DFT results

At the r2SCAN+rVV10 level, C16H8F6O6S2 (space group P-1, No. 2) (pressure: 1 GPa) (remark: doubtful) shows a hole mass (harmonic mean over directions) of 2.810 m_e.
According to TASK, Cs2MgI4 (space group P21/m, No. 11) (remark: doubtful) has a hole mass (harmonic mean over directions) of 0.982 m_e.
According to r2SCAN+rVV10, Pb2SnS3 (space group Amm2, No. 38) (-0.5% [001] uniaxial strain) (remark: doubtful) has a hole mass (harmonic mean over directions) of 0.253 m_e.
According to r2SCAN+D3(BJ), ZnAs2Te (space group R3m, No. 160) (ε_biax = -0.5% in the (0001) plane) has a hole mass (harmonic mean over directions) of 0.251 m_e, an energy relative to the unstrained cell of 0.503 meV/atom and a mean in-plane stress, positive in tension of -0.583 GPa.
According to DFT (PBEsol), NaLiTiF6 (space group P312, No. 149) (remark: doubtful) has a hole mass (harmonic mean over directions) of 2.450 m_e.
At the DFT (PBEsol) level, Ga2Al5P4As3 (space group R3m) shows a hole mass (harmonic mean over directions) of 0.230 m_e.
According to rev-vdW-DF2, CS2 (space group Cmce) (at 1 GPa) (remark: doubtful) has a hole mass (harmonic mean over directions) of 0.884 m_e.
At the r2SCAN meta-GGA level, CoMn2TaO6 (space group P1, No. 1) shows a hole mass (harmonic mean over directions) of 1.963 m_e and a largest spin moment on one atom of 4.318 μB.
At the TASK level, C6H4BBrO2 (space group C2/c, No. 15) (ε_biax = -2.25% in the (001) plane) (remark: doubtful) shows a hole mass (harmonic mean over directions) of 3.399 m_e.
At the WC level, BaLaO6I (space group P312, No. 149) shows a hole mass (harmonic mean over directions) of 1.500 m_e.
At the DFT (PBEsol) level, BiGaCl6 (space group R-3) (remark: doubtful) shows a hole mass (harmonic mean over directions) of 1.354 m_e.
At the HSE06 hybrid DFT level, C10H14O4Pt (space group P-1, No. 2) (+1% biaxial strain in (001), no Poisson relaxation) (remark: doubtful) shows a hole mass (harmonic mean over directions) of 2.085 m_e.
At the rSCAN level, scheelite-type KTcO4 (space group I41/a, No. 88) (remark: doubtful) shows a hole mass (harmonic mean over directions) of 4.791 m_e.
According to DFT-LDA, PbRuO3 (space group P21/m, No. 11) (remark: doubtful) has a hole mass (harmonic mean over directions) of 1.713 m_e.
At the DFT-LDA level, C4F6 (space group R-3m, No. 166) (pressure: 4.5 GPa) (remark: doubtful) shows a hole mass (harmonic mean over directions) of 5.896 m_e.
According to r2SCAN meta-GGA, Al4NPAs2 (space group P-4m2) has a hole mass (harmonic mean over directions) of 0.329 m_e and a median energy of the optical transitions of 5.363 eV.